Calculated properties

Calculations on an orthorhombic Hf0.5Zr0.5O2 MIM capacitor with (001)-oriented W electrodes and one O replaced by N (1.8 Å from the outermost atomic plane of the electrode at interface 2, coordinated by 1 W and 2 Zr, 7.5×10¹³ cm⁻²) with HSE (remark: one site in one model; only its sign was checked against measurements) yield a shift in electron barrier height (positive if the EWF increases) of -0.05 eV. With LAK, we obtain for interstitial C in a heterostructure of amorphous HfO2 between TiN(001) electrodes carrying 5.2 extra O per square nanometre (outer atomic plane of the electrode at interface 1, 8.6·10¹³ per square centimeter) (remark: one site in one model; includes another atom's leaving its site; includes a wider rearrangement of the stack; only its sign was checked against measurements) a shift in electron barrier height (positive if the EWF increases) of -0.06 eV. With r²SCAN, we obtain for Ti on Al's site in a stack of amorphous Al2O3 between TiN(001) electrodes (2.0 Å from the electrode's outermost atomic layer at interface 1, bonded to 4 O, 8.6×10¹³ cm⁻²) (remark: one site in one model; the defect moves or rebonds away from this site; includes a wider rearrangement of the stack; another form of the defect shifts it differently; only its sign was checked against measurements) a shift in electron barrier height (positive if the EWF increases) of 0.58 eV. With LAK, we obtain for interstitial O in a stack of amorphous Al2O3 between Mo(110) electrodes (2.1 Å from the electrode's outer plane at interface 1, 8.9×10¹³ per cm²) (remark: one site in one model; only its sign was checked against measurements) a shift in electron barrier height (positive if the EWF increases) of -0.06 eV. Calculations on N substituting for O in a TiN(001)/monoclinic ZrO2(010)/TiN(001) stack (3.4 Å from the electrode's outer plane at interface 1, in the monoclinic ZrO2, at a site bonded to 1 Ti + 2 Zr, 9.2×10¹³ per cm²) with LAK (remark: one site in one model; the defect moves or rebonds away from this site; another form of the defect shifts it differently; includes a wider rearrangement of the stack; only its sign was checked against measurements) yield a shift in electron barrier height (positive if the EWF increases) of 0.33 eV. With r²SCAN, we obtain for Cl on O's site in a stack of orthorhombic Hf0.5Zr0.5O2 between TiN(111) electrodes with 5.6 more O per nm² (1.6 Å from the electrode's outer plane at interface 2, at a site bonded to 3 Ti + 1 Zr, 6.3×10¹³ per cm²) (remark: one site in one model; the oxide holds a little charge at the Fermi level; only its sign was checked against measurements) a shift in electron barrier height (positive if the EWF increases) of -0.10 eV. Calculations on the Al_Hf substitution in the W(110)/amorphous HfO2/W(110) sandwich containing 6.2 extra O per nm² (distance to the outermost electrode plane 3.1 Å, interface 1, in am-HfO2, coordination 7 O, sheet density 8.8×10¹³ cm⁻²) with HSE (remark: one site in one model; includes a wider rearrangement of the stack; only its sign was checked against measurements) yield a shift in electron barrier height (positive if the EWF increases) of 0.16 eV. Calculations on the N site occupied by O in a stack of amorphous HfO2 between two TaN(001) contacts with an extra 4.8 O per nm² (0.9 Å from the outermost atomic plane of the electrode at interface 1, coordinated by 1 Hf and 5 Ta, 8.0×10¹³ cm⁻²) with LAK (remark: one site in one model; only its sign was checked against measurements) yield a shift in electron barrier height (positive if the EWF increases) of -0.02 eV.